With PBEsol, we obtain for a monoclinic Al4GaP3As2(010) slab (No. 8) (7.8 Å thick) a calculated E_g^dir of 1.213 eV. With HSE06, we obtain for a (110) slab of Sc2PdCu2 (thickness t ≈ 12 Å (ordered-cell indices), Ag substitution at the outermost Cu sites) a calculated energy gap of 0.00 eV. Calculations on the (110) surface of Cs2Rh2NiS4 (Fmmm) (5.1 Å film) with LDA (remark: doubtful) yield a workfunction of 2.81 eV. With OFR2, we obtain for monoclinic Y8C2Se3S (No. 12) a density of states within about 0.4 eV of the Fermi energy of 0.560 states/eV per atom. Calculations on a monoclinic Au5Cu4Ga2(100) slab (No. 12) (8.5 Å thick) with PBEsol yield a density of states within about 0.2 eV of the Fermi energy of 0.308 states/eV per atom. Calculations on Va_{Te} (q = 0) in vacancy-ordered double perovskite rubidium hexaiodotellurate (No. 128) (relative to the pure elements, supercell of 36 atoms) with PBEsol (remark: doubtful: the cell, or its vacuum, may be too small for this result) yield an energy of formation of 2.49 eV. With r2SCAN, we obtain for Al_{Mn} in tetragonal CsMnAs (No. 129) (on 1 of 8 sublattice sites) (remark: doubtful: the cell's symmetry or starting geometry may have kept it from a lower structure) a density of states within about 0.4 eV of the Fermi energy of 0.203 states/eV per atom, a spin polarisation in the vicinity of the Fermi level of -0.46 % and a total magnetic moment per cell of 3.937 μ_B. With HSE06, we obtain for an orthorhombic V11Ru(001) slab (No. 71) (12.5 Å thick) (remark: doubtful: it includes the strain energy of another functional's geometry) an E_surf of 2.89 J/m^2. Calculations on Ag_{Ca} in orthorhombic Ca2SnO4 (calcium orthostannate) (No. 55) (on 1 of 8 sublattice sites) with PBEsol yield a substitution energy of 6.69 eV. Calculations on Sb_{Co} (q = 0) (8-fold site) in tetragonal Nb4Co5Sb5 (No. 82) (28-atom supercell) with DD-r2SCANH yield a calculated widest band gap in the vicinity of the Fermi level of 0.475 eV and a calculated ε(lowest unoccupied) − ε(highest occupied) of 0.067 eV. With r2SCAN, we obtain for S_{B} in monoclinic Mg2B (No. 12) (on 1 of 18 sublattice sites) a cell parameter a of 5.448 Å, a b-axis lattice constant of 3.145 Å, a unit cell dimension c of 11.35 Å, an average of the 3 shortest interatomic distances from the doping site of 1.968 Å and a ΔV/V (per-atom volumes) of 1.441 %. With r2SCAN, we obtain for orthorhombic HfAl2Ga (No. 22) (remark: doubtful) an extinction coefficient k at 589 nm of 1.953. Calculations on I_{Se} (site 1 of 3) in rhombohedral Be2Zn5S4Se3 (No. 160) (on 1 of 9 sublattice sites) with HSE06 yield a calculated widest band gap in the vicinity of the Fermi level of 2.376 eV and a calculated ε(lowest unoccupied) − ε(highest occupied) of 0.000 eV. With HISS, we obtain for a (101) slab of TaAu (≈12-Å-thick layer, film plane {111} in the underlying cubic frame, outermost Ta exchanged for Nb) a density of states within about 0.2 eV of the Fermi energy of 0.524 states/eV per atom. Calculations on Pb_{In} (site 4 of 8) in monoclinic In4TeSe2S (No. 6) (on 1 of 16 sublattice sites) with optPBE-vdW yield a substitution energy of 1.02 eV. With PBEsol, we obtain for hexagonal Pt3Al2 (No. 194) a bulk modulus of 179 GPa.